DFT results

Calculations on a Ga atom (bonded to 4 O; 2.08 Å from the defect) at an O vacancy (charge +2; the missing O was bonded to 1 In, 1 Ga and 1 Zn; nearest metals In at 2.1 Å, Ga at 2.1 Å, Zn at 2.4 Å, In at 3.2 Å and Ga at 3.3 Å) in amorphous 3:1:1 indium-gallium-zinc oxide with r2SCAN (remark: such values missed their lab check; a learned potential made the glass) yield a NQCC C_Q for Ga-71 of 26.9 MHz and a quadrupole asymmetry parameter η of 0.53.

With RPBE//rev-vdW-DF2, we obtain for C2H4 on the mixed aluminum/ruthenium-terminated RuAl (110) surface (remark: the same calculation in rev-vdW-DF2 missed its lab check on binding energies) a ΔG of adsorption at 200 °C and a pressure of 10 Pa, harmonic adsorbate model of 0.56 eV, a ΔG of adsorption at 300 °C and a pressure of 10 Pa, harmonic adsorbate model of 0.81 eV and a ΔG of adsorption at 400 °C and a pressure of 10 Pa, harmonic adsorbate model of 1.05 eV.

With r2SCAN, we obtain for N substituting for Si at the C core of a 30° Shockley partial in silicon carbide (F-43m) (Burgers vector 1/6⟨112⟩, line along ⟨110⟩, glide plane (111), core structure: glide set, with its core atoms paired along the line, one defect per 12.3 Å of line) a nearest-neighbor distance of N at the dislocation core, charge state 0 of 1.52 Å, a Löwdin atomic charge of N at the dislocation core (defect charge state 0) of -0.13 e, a Hirshfeld μ(N), core site, charge state 0 of 0.17 Bohr magnetons, a distance of the lowest-energy site from the dislocation core centre, charge state 0 of 2.2 Å and an excess Voronoi cell volume in the defect-free core at its preferred segregation site (charge state 0) of 0.4 %.

Calculations on a Ga atom (neighbours O at 1.82, 1.85 and 1.89 Å; H at 1.60 Å; nearest metal Zn at 3.01 Å; 1.6 Å from the defect) at an O vacancy holding one H (charge 0; as H on metal; the missing O was bonded to 3 Ga; nearest metals Ga at 1.7 Å, Ga at 1.9 Å, Ga at 2.3 Å, Zn at 3.4 Å and Zn at 3.7 Å) in amorphous Ga-Zn oxide (Ga:Zn = 1:2) with HSE06 on r2SCAN geometries (remark: not checked against measurements; a learned potential made the glass; it may ionize in a larger cell; this method's Ga and In couplings were 30 to 70% too small in two measured radicals; the isotropic part lacks core polarization; this form is never the stable one in HSE06) yield an isotropic average Tr(A)/3 of the ⁶⁹Ga hyperfine tensor of 66.4 MHz, a smallest-magnitude principal value of the ⁶⁹Ga hyperfine tensor of 53.2 MHz, a ⁶⁹Ga HFC tensor principal value of intermediate magnitude of 56.1 MHz and a ⁶⁹Ga hyperfine principal value (largest in magnitude) of 89.8 MHz.

Calculations on Ta_Ga in gallium arsenide (charge +1, spin 1/2, about D2d symmetry, nucleus: Ga with 4 As at 2.45 Å, 8.02 Å from the atom with the most spin, mean of 8 alike) with HSE06 yield a Voronoi atomic spin population ρ of 0.001 electrons.

Calculations on the reaction Cu(iPr-amd)* → Cu(CH3CH(CH3)NC(CH3)NC(CH3)CH3)* + H* on Al/Cu-terminated θ-CuAl2(101) (iPr-amd: N,N'-diisopropylacetamidinate) with harmonic transition-state theory on rev-vdW-DF2 (remark: this method missed its lab check on barriers) yield a log₁₀ of the forward rate constant kf (s⁻¹) at 200 °C of 0.2, a log₁₀ of the forward rate constant kf (s⁻¹) at 300 °C of 2.7, a log₁₀ of the forward rate constant kf (s⁻¹) at 400 °C of 4.4, a log10 of the backward rate constant in site⁻¹ s⁻¹ at 300 °C and unit coverages of 5.5 and a log₁₀ of the surface reaction probability per collision from the gas phase at 300 °C of 0.0.

Calculations on V_Mo near the a-SiO2/1L-MoS2 interface (3.1 Å into the monolayer MoS2 from interface 2, at a site bonded to 6 S) with r2SCAN+rVV10 (remark: one site in one model; the carrier is trapped on other atoms nearby; the same calculation in HSE06 missed its lab check) yield a defect level (-1/-2) above the valence band edge of monolayer MoS2 of 1.23 eV.

With PBEsol, we obtain for HfO2 (polar orthorhombic Pca2₁) doped with Ca on 6.25% of the cation sublattice and charge-balanced by vacancies on 3.12% of O sites (clamped to the polar phase's (111) plane at +2% biaxial strain, in its own lowest orientation, one quasi-random Hf30Ca2O62 cell) (remark: not checked against measurements) a minimum pseudocubic lattice parameter of 5.064 Å, an intermediate edge length of the pseudocubic cell of 5.115 Å and a length of the longest pseudocubic cell edge of 5.274 Å.

Calculations on the reaction CH3Cl* → CH3* + Cl* on Al-terminated D023-ZrAl3(110) with RPBE//rev-vdW-DF2 (remark: not checked against measurements) yield a surface reaction energy ΔE, each adsorbate in its own cell of -1.95 eV.

Calculations on a Zn atom (with a share of the trapped electrons; neighbours O at 1.94, 2.00 and 2.03 Å; nearest metal Zn at 2.45 Å; 1.77 Å from the defect) at an O vacancy (charge 0; the missing O was bonded to 4 Zn; nearest metals Zn at 1.6 Å, Zn at 1.8 Å, Zn at 1.8 Å, Zn at 2.9 Å and Zn at 3.1 Å) in amorphous In-Ga-Zn oxide (In:Ga:Zn = 1:3:6) with r2SCAN (remark: not checked against measurements; a learned potential made the glass; with the core hole its sign may differ) yield a Zn 1s XPS binding energy shift (initial-state approximation) referenced to the mean of all Zn sites in the defect-free film of 0.49 eV and a ΔEB(Zn 1s, initial state) with respect to the same site in the defect-free cell of 0.72 eV.

With r2SCAN+rVV10 on rescaled PBEsol geometries, we obtain for the step along [-12-10] on the (10-10) surface of Co (P63/mmc) (unreconstructed, terrace ending in a close pair of planes, one layer high, from the vicinal (40-41) surface with terraces 15.8 Å wide, lowest-energy edge termination in PBEsol, whose least coordinated atom is Co with 8 neighbours) (remark: this method missed its lab check) an E_step per period along the step of 325 meV and a step energy per unit length of 131.8 meV/Å.

With LAK on r2SCAN geometries, we obtain for Mo-doped MgZnO2 (Pmc2₁) with 3.12% of the Mg sites replaced by Mo (6.6×10²⁰ cm⁻³) (ordered alloy, periodic array of neutral dopants, at the undoped r2SCAN lattice, site symmetry 1, no spin-orbit coupling) (remark: not checked against measurements; another form is close in energy, and other methods may prefer it) an rms electron–impurity matrix element times supercell volume at momentum transfer 0.56 Å⁻¹, 0.78 eV from the band edge of 68 eV Å³.

With r2SCAN, we obtain for copper(I) iodide (F-43m) (in shear on (111) along [1-10], other stresses relaxed) a separation of the copper–iodine neighbours most extended by the load when sheared to 0% strain of 2.604 Å, a separation of the copper–iodine neighbours most extended by the load when sheared to 1.4% strain of 2.606 Å, a separation of the copper–iodine neighbours most extended by the load when sheared to 3.5% strain of 2.605 Å, a separation of the copper–iodine neighbours most extended by the load when sheared to 7% strain of 2.608 Å, a separation of the copper–iodine neighbours most extended by the load when sheared to 10.5% strain of 2.612 Å and a separation of the copper–iodine neighbours most extended by the load when sheared to 14% strain of 2.618 Å.

Calculations on B on Al's site next to Ca on Al's site in wurtzite AlN (P63mc) (charge 0, spin 1/2, about Cs symmetry, nucleus: N with 3 Al at 1.91 to 1.92 Å, with the most spin) with HSE06 yield an isotropic ¹⁴N hfcc of 25.1 MHz, a ¹⁴N anisotropic hyperfine constant b (A∥ = a + 2b) of 37.1 MHz, a ¹⁴N quadrupole coupling constant e²qQ/h of 5.65 MHz, a η of 0.05, a Voronoi atomic spin population ρ of 0.823 electrons and a spin-up minus spin-down s occupation in the atom's PAW sphere of 0.019 electrons.

Calculations on the band of the O-H stretch of hydrogen-bonded OH bonded to three Al (the 3rd highest in wavenumber of 3 such; one mode per cell) at the reacting site after the step O-H* + SiMe3(NMe2) → O-SiMe3* + HNMe2 on hydroxylated α-Al2O3(1-102) surface with 4.1 terminal and 4.1 bridging OH groups per nm² (1.2 nm² cell) with rev-vdW-DF2 (remark: the product may have lower forms) yield an average length of the bonds undergoing the stretching vibration of 1.032 Å.

Calculations on the H_i-V_O complex in ordered Hf0.5Zr0.5O2 (Pc) (on the O site with 1 Hf + 2 Zr neighbours at a mean 2.11 Å, net spin 1 μB at charge -2 and 0 μB at charge -3) with DD-r2SCAN (remark: such values missed their lab check) yield a Franck–Condon shift dFC in charge state -2, from the geometry of charge state -3 of 1.06 eV, a dimensionless Huang–Rhys coupling constant S for the defect relaxing in charge state -2 from its charge -3 geometry of 38, an effective mode energy in charge state -2, one-dimensional -2/-3 configuration coordinate of 22 meV, a Franck–Condon shift dFC in charge state -3, from the geometry of charge state -2 of 0.81 eV, a dimensionless Huang–Rhys coupling constant S for the defect relaxing in charge state -3 from its charge -2 geometry of 29 and an effective mode energy in charge state -3, one-dimensional -2/-3 configuration coordinate of 21 meV.

With r2SCAN+rVV10, we obtain for the reaction Si-O + H2O → Si-OH + H-O of one molecule with one Si-O bond in amorphous phase of TiSi2O6 (at one 1.66 Å bond picked for a low transition state, with the attacked Si bonded to 4 O, and the leaving O to 1 Si and 1 Ti at an angle of 142° to the bond) (remark: a learned potential made the glass; other bonds change too; counted from a lower form of the glass) a ZPE correction to the energy of the reactant complex (relative to the isolated molecule and pristine glass) of 0.12 eV and a zero-point vibrational energy correction to the reaction energy (isolated molecule and bare glass as reactants) of 0.10 eV.

Calculations on an O atom (bonded to 3 Ga at 1.82 to 1.89 Å) in Ga2O3 (amorphous) (defect-free, quenched sample 8) with r2SCAN (remark: such values missed their lab check; a learned potential made the glass) yield a ¹⁷O C_Q of 4.85 MHz and a quadrupole asymmetry parameter η of 0.68.

With r2SCAN on r2SCAN+rVV10 geometries, we obtain for a C atom (bonded to 2 C and O) of intact adsorbed hexafluoroacetylacetone (enol) on bare Ge(100), with buckled dimers (p(2×2)) (coverage 0.78 per nm²) (remark: less sure, as electrons probably drifted into a level that the hole pulls down) a Bader charge on C in the core-hole state, including the charge of the hole of -0.58 e and a number of electrons gained by the adsorbate on core-hole formation from Bader analysis, which overestimates the charge transfer of 0.36.

Calculations on a single additional P atom in cobalt monosilicide (P2_13) (having taken the site of one Si, which it pushed off) with r2SCAN yield a P offset from the closest perfect-lattice Si site of 0.55 Å.

Calculations on the reaction Ru(C2H5)Cp(CO)2* → RuCp(CO)2* + C2H5* on Ru(10-15) precovered with 8.9 CO per nm² (1.69 nm² cell) with rev-vdW-DF2 (remark: the barrier may be far too high, as the path may not begin at the reactant's lowest pose) yield a Ru–C distance in the transition state, breaking bond of 3.19 Å, an imaginary frequency of the transition state (magnitude, rigid slab) of 166 cm-1, a q_Bader(ads) at the TS of -0.11 e and a change in forward activation energy on including zero-point energy of -0.09 eV.

With r2SCAN, we obtain for an In atom (bonded to 4 O and 1 H; to 5 O without the defect; 1.87 Å from the defect) at interstitial H (charge -1; as H on metal; nearest metals Zn at 1.7 Å, In at 1.9 Å, Zn at 2.2 Å, Zn at 3.3 Å and In at 3.5 Å) in amorphous 5:1:6 indium-gallium-zinc oxide (remark: not checked against measurements; a learned potential made the glass; usually not the lowest form at this charge; without the cell's charged background, about 0.2 eV higher per unit of positive charge; with the core hole its sign may differ) an In 1s XPS binding energy shift (initial-state approximation) referenced to the mean of all In sites in the defect-free film of 0.02 eV and a ΔEB(In 1s, initial state) with respect to the same site in the defect-free cell of -0.53 eV.

With r2SCAN+rVV10 on rev-vdW-DF2 geometries, we obtain for an ordered monolayer of the phosphonic acid C11H23O3P (R-PO(OH)2 → RPO3H* + H*, R = undec-10-enyl, H* on a surface anion) on WO3(001) (monoclinic, clean surface) (1.84 molecules per nm², 1 per cell) (remark: not checked against measurements; protons moved, so the layer isn't quite the equation's product) an energy change per molecule on reaction of the gas with the uncoated surface (negative if energy is released) of -2.85 eV.

Calculations on CH3CH2CH3* → CH3CHCH3* + H* on W(110) with harmonic transition-state theory on RPBE//rev-vdW-DF2 yield a log10 of the backward rate constant in site⁻¹ s⁻¹ at 300 °C and unit coverages of 5.9 and a log₁₀ of the surface reaction probability per collision from the gas phase at 300 °C of -11.6.

Calculations on the water-solvated [Bi(C6H4O2)(OH)(H2O)2] complex (roughly square pyramidal, singlet, ligand bound by 2 phenolic O; ligand, in any protonation state: catecholate) with B3LYP-D4/C-PCM with no outer waters yield an O-H bond distance (most positive H) of 0.971 Å, a zero-point energy correction of 381.6 kJ mol⁻¹ and a CN(Bi) of 5.

Calculations on an isolated 0.69 nm thick (100) slab of niobium arsenide (I4_1md) (4 atomic layers, 300 K, current along [010]) with r2SCAN (remark: not checked against measurements; magnetic here, unlike the bulk, perhaps spuriously; functionals differ widely on its moments; another spin state competes) yield a ballistic electrical conductance per unit width with a rigid -0.2 eV shift of the Fermi level of 3.67 G₀/nm, a ballistic electrical conductance per unit width with a rigid -0.1 eV shift of the Fermi level of 3.38 G₀/nm, a ballistic electrical conductance per unit width with a rigid +0.1 eV shift of the Fermi level of 3.56 G₀/nm and a ballistic electrical conductance per unit width with a rigid +0.2 eV shift of the Fermi level of 3.01 G₀/nm.

With HSE06-D3(BJ)//r2SCAN+rVV10, we obtain for the etch step (*Si)(*SiH)2Si• + SF6(g) → (*Si)(*SiH)2SiF + SF5(g) (the dangling bond taking F from SF6) on Si(110), with one H on each top Si atom (1.25 nm² cell) (remark: its k-points omit Γ, so the gap may be too wide) an E_LUMO of the reacted slab (E_vac = 0, any gas product removed) of -3.18 eV.

Calculations on the gas-phase ligand exchange Ir(CH3)3F3 + Al(CH3)3 → Ir(CH3)4F2 + Al(CH3)2F with ωB97X-D3(BJ) yield a ΔS_rxn at 298 K and 1 bar of 0.3 J/(mol K) and a ΔZPE of reaction of 5.4 kJ mol⁻¹.

Calculations on an ordered monolayer of the phosphonic acid C8H19O3P (R-PO(OH)2 → RPO3* + H2, R = octyl) on bare Rh(111) (4.6 molecules per nm², 2 per cell) with optB88-vdW on rev-vdW-DF2 geometries (remark: not checked against measurements; noisy by about 0.05 eV) yield a work function Φ of the uncoated substrate of 5.46 eV.

Calculations on a free-standing α-PbO2-type (Pbcn) TiO2(100) slab with 6 cation layers (indexed on a 4.5 × 5.5 × 4.9 Å cell, with 1 H2O taken up on each face per 27 Å² cell) with r2SCAN+rVV10 (remark: not checked against measurements) yield an average Bader charge per cation in cation layer 1 from each surface, both sides averaged of 2.30 e, an average Bader charge per cation in cation layer 2 from each surface, both sides averaged of 2.35 e and an average Bader charge per cation in cation layer 3 from each surface, both sides averaged of 2.35 e.

Calculations on the transition state in the aqueous cleavage of the Si-Si bond of SiH2(OH)-SiH3 (a cluster model of silicon) by acid hydrolysis with H3O⁺ (3 further explicit waters, etchant at 1 mol/L, direct path with no adduct; at this point: Si-O forms, Si-Si breaks and 3 H transfers) with B3LYP-D4/C-PCM yield a d(Si–Si) for the bond to the leaving group of 3.251 Å, a magnitude of the imaginary wavenumber of 108 cm-1, an interatomic distance r(Si-O) for the developing bond of 1.695 Å and a ∠(incoming group···central atom–leaving group) of 177 degrees.

With r2SCAN, we obtain for an O vacancy with added H near the interface of amorphous Al2O3 on amorphous SiO2 (1.7 Å into the amorphous SiO2 from interface 1) (remark: one site in one model; the passivant doesn't stay bonded at the defect; the same calculation in HSE06 missed its lab check) an ε(+3/+1) − E_VBM, a-Al2O3 of 0.91 eV.